First-principles data

Within r²SCAN, an In<sub>Si</sub> center in Zr<sub>3</sub>SiN (space group Cmcm, no. 63) (1-in-6 replacement) is found to have an a-axis lattice constant of 3.459 angstrom, a b-axis lattice constant of 11.24 angstrom, a lattice parameter c of 8.693 angstrom, an average bond length at the dopant site (8 nearest neighbors) of 2.906 angstrom and a ΔV<sub>atom</sub>/V<sub>atom</sub> of 1.795 %.
Within TM, the (001) surface of K-Au-Sn compound KAu<sub>3</sub>Sn<sub>3</sub> (space group Pmmn, no. 59) (d<sub>slab</sub> = 9.3 Å) (remark: doubtful: it includes the strain energy of another functional's geometry) is found to have a surface formation energy of 0.68 J/m^2.
the Co-Ni-Ag-Al compound Co<sub>3</sub>NiAg<sub>2</sub>Al<sub>15</sub> (space group Cm, no. 8) was studied in SOGGA11, where its total magnetic moment per atom equals 0.06 μ_B/atom.
Within SevenNet-0 (machine-learned potential), the scandium nickel germanide Sc<sub>2</sub>Ni<sub>6</sub>Ge (space group C2/m, no. 12) is found to have a G<sub>VRH</sub> of 39.11 GPa, a modulus of elasticity (Hill average) of 107.7 GPa, a Poisson's ratio ν<sub>H</sub> in the Hill approximation of 0.377, a polycrystalline P-wave velocity of 5.317 km/s, a polycrystalline transverse sound velocity of 2.364 km/s and a Debye temperature from elastic constants of 333.0 K.
Within HSE06+D3, SnPtS<sub>2</sub>Se<sub>2</sub> (space group C2/m, no. 12) is found to have an average volume per atom of 22.5 Å3/atom.
the tantalum niobium tungsten carbide Ta<sub>2</sub>NbWC<sub>3</sub> (space group R3m, no. 160) was studied in r2SCAN+SOC (remark: doubtful: it includes the strain energy of another functional's geometry), where its enthalpy of formation equals -0.50 eV/atom.
Within GGA-PBEsol, Ca2Ru2O7 (space group Imma) (remark: doubtful) is found to have an average DOS within approximately ±0.4 eV of the Fermi level of 0.496 states/eV per atom, an electron spin polarization in an energy window around E<sub>F</sub> of 7.02 % and a max. atomic spin moment m<sub>s</sub> of 0.977 μB.
Within r²SCAN, the (10-10) surface of Zn-Ir-Sn compound ZnIr<sub>2</sub>Sn<sub>2</sub> (space group P-3m1, no. 164) (d<sub>slab</sub> = 11.3 Å) is found to have a surface formation energy of 1.59 J/m^2.
Within GGA-PBEsol, an Ag<sub>V</sub> center in α-Zn<sub>3</sub>V<sub>2</sub>O<sub>8</sub> (1-in-4 replacement) (remark: doubtful: the moment doesn't fit the electron count, so bands are partly filled on this k-mesh) is found to have a total magnetic moment per cell of 3.849 μB and a max. atomic spin moment m<sub>s</sub> of 0.704 μB.
Within r²SCAN, a Ga<sub>Pt</sub> center in Pt-Al compound Pt<sub>3</sub>Al (space group Pm-3m, no. 221) (1-in-24 replacement) is found to have an a-axis lattice constant of 3.888 angstrom, an average bond length at the dopant site (12 nearest neighbors) of 2.738 angstrom and a ΔV<sub>atom</sub>/V<sub>atom</sub> of -0.117 %.
Within WC, Cs2LaRuO6 (space group I4/mmm) is found to have an average DOS within approximately ±0.4 eV of the Fermi level of 0.537 states/eV per atom.
Within HSE12, the (101) surface of Cr-Co compound Cr<sub>2</sub>Co (space group I4/mmm, no. 139) (d<sub>slab</sub> = 9.4 Å) (remark: doubtful) is found to have a WF of 4.69 eV.
Within r²SCAN, Ir<sub>2</sub>Cu<sub>2</sub>S<sub>5</sub>O (space group P1, no. 1) (remark: doubtful: the cell and its end members may not have kept one structure) is found to have a mixing energy relative to IrCuO<sub>3</sub> and IrCuS<sub>3</sub> in the C2/m structure of 52.60 meV per atom.
The (10-10) surface of zirconium cobalt carbide ZrCoC (space group P-62m, no. 189) (d<sub>slab</sub> = 20.6 Å) was studied in HSE12s, where its average DOS within approximately ±0.2 eV of the Fermi level equals 0.177 states/eV per atom, its electron spin polarization in an energy window around E<sub>F</sub> equals 48.48 % and its max. atomic spin moment m<sub>s</sub> equals 2.212 μB.
Within r²SCAN, the Fe-In-Ga compound Fe<sub>16</sub>InGa (space group C2/m, no. 12) (remark: doubtful) is found to have a mixing energy relative to Fe<sub>8</sub>Ga and Fe<sub>8</sub>In in the I4/mmm structure of 6.543 meV per atom.
A Va<sub>Hf</sub> (q = 0) center in hafnium zirconium nitride Hf<sub>3</sub>ZrN (space group Pm-3m, no. 221) (vs. pure elements, 35 atoms/cell) was studied in GGA-PBEsol, where its formation energy E<sub>f</sub> equals 3.81 eV.